We ran ωB97M-V//ωB97X-D3(BJ) on the gas-phase dissociative electron attachment e⁻ + GaH(PH3) → Ga(PH3)⁻ + H (remark: not checked against measurements) and found that its thermodynamic threshold energy at 0 K is 2.61 eV.
When the gas-phase dissociative ionization e⁻ + NbO2Cl → NbO2⁺ + Cl + 2 e⁻ is calculated with r2SCAN-D4//ωB97X-D3(BJ) (remark: not checked against measurements), the thermodynamic threshold energy at 0 K is 12.61 eV.
When gas-phase dissociative attachment (e + VCl3(SH) → SH⁻ + VCl3) is calculated with B2GP-PLYP-D3(BJ)//ωB97X-D3(BJ) (remark: not checked against measurements), the thermodynamic threshold energy at 0 K is 0.45 eV.
We ran r2SCAN-D4//ωB97X-D3(BJ) on the gas-phase dissociative ionization e⁻ + GaBr3(NCMe) → GaBr3⁺ + MeCN + 2 e⁻ (NCMe: acetonitrile) (remark: not checked against measurements) and found that its thermodynamic threshold energy at 0 K is 11.04 eV.